Computed values

When the reactant complex of the gas-phase protolysis CuI + CH3CH(CH3)OH → Cu(CH3CH(CH3)O) + HI (singlet state) is calculated with ωB97X-D3(BJ), the d(H–I) for the bond formed by the reaction is 4.82 Å and the Mayer bond order of the new H–I bond made by the reaction is 0.00.